DFT results

| crystal | symmetry | system | method | remark | result |
|---|---|---|---|---|---|
| AlInY2N4 | Pm | point defect Pb(Al), 1/4 substitution | BLYP | doubtful: it includes the strain energy of another functional's geometry | ΔE_sub 3.76 eV |
| Cd5ZnSTe5 | P3m1 | neutral Cd vacancy (site 3 of 5), 36-atom cell | DFT-r2SCAN | - | mean outward NN displacement Δr around the defect -0.230 angstrom; maximum host-atom displacement 0.277 angstrom |